Computed values

Task: estimate the DFT (PBEsol) result for the (001) surface of monoclinic InGaO3 (space group C2/m) (11.8 Å film).
Answer: average nearest-neighbor distance ⟨d_NN⟩ 1.895 Å, vertical distance between the film's topmost and bottommost nuclei 10.84 Å and minimum distance between any two atoms 1.815 Å

Task: estimate the DFT (PBE) result for a sheet of AlF3.
Answer: average nearest-neighbor distance ⟨d_NN⟩ 1.839 Å, thickness t measured between outermost atomic centres 1.990 Å, length of lattice vector a 4.937 Å and average bond length from F to its 2 closest atoms 1.839 Å

Task: estimate the DFT (PBEsol) result for a (001)-oriented film of hafnia (about 8 Å thick, with Ta for the outermost Hf).
Answer: average nearest-neighbor distance ⟨d_NN⟩ 1.952 Å, thickness t measured between outermost atomic centres 6.276 Å and d_NN between a substituted site and the rest of the film 1.895 Å

Q: What does DFT (PBE) give for the (001) surface of Ni3In2Bi2 (space group C2/m) (10.4 Å film)?
A: The average nearest-neighbor distance ⟨d_NN⟩ is 2.605 Å, the vertical distance between the film's topmost and bottommost nuclei is 8.915 Å and the minimum distance between any two atoms is 2.491 Å.

Q: What does DFT (PBEsol) give for the (001) surface of Sc4InN5 (space group I4/m) (4.5 Å film)?
A: The average nearest-neighbor distance ⟨d_NN⟩ is 2.149 Å, the vertical distance between the film's topmost and bottommost nuclei is 2.508 Å and the minimum distance between any two atoms is 2.119 Å.

Task: estimate the DFT (PBEsol) result for the (10-11) face of hcp rhenium (space group P6_3/mmc) (10.5 Å film).
Answer: average nearest-neighbor distance ⟨d_NN⟩ 2.649 Å, vertical distance between the film's topmost and bottommost nuclei 8.599 Å and minimum distance between any two atoms 2.585 Å

Task: estimate the DFT (PBEsol) result for the (110) face of L10 NiFe (5.2 Å film).
Answer: average nearest-neighbor distance ⟨d_NN⟩ 2.440 Å, vertical distance between the film's topmost and bottommost nuclei 3.456 Å and minimum distance between any two atoms 2.428 Å

Task: estimate the DFT (PBE) result for the (110) surface of HfPtS2Se2 (space group Imm2) (10.6 Å film).
Answer: average nearest-neighbor distance ⟨d_NN⟩ 2.458 Å, vertical distance between the film's topmost and bottommost nuclei 8.427 Å and minimum distance between any two atoms 2.390 Å

Q: What does PBE+D3(BJ) give for a nanosheet of rhombohedral Cd2AsBr (space group R3m) (4 layers)?
A: The average nearest-neighbor distance ⟨d_NN⟩ is 2.645 Å, the thickness t measured between outermost atomic centres is 25.27 Å and the mean interlayer spacing ⟨d⟩ is 7.133 Å.

Task: estimate the PBE+D3(BJ) result for a nanosheet of trigonal niobium disulphide (space group P-3m1) (2 layers).
Answer: average nearest-neighbor distance ⟨d_NN⟩ 2.468 Å, thickness t measured between outermost atomic centres 8.851 Å and mean interlayer spacing ⟨d⟩ 5.739 Å

Q: What does DFT (PBEsol) give for the (100) face of tetragonal zirconium germanate (space group I-4m2) (5.7 Å film)?
A: The average nearest-neighbor distance ⟨d_NN⟩ is 1.865 Å, the vertical distance between the film's topmost and bottommost nuclei is 4.690 Å and the minimum distance between any two atoms is 1.761 Å.

Q: What does DFT (PBE) give for the (11-20) face of alpha-germanium monotelluride (4.2 Å film)?
A: The average nearest-neighbor distance ⟨d_NN⟩ is 2.803 Å, the vertical distance between the film's topmost and bottommost nuclei is 2.203 Å and the minimum distance between any two atoms is 2.803 Å.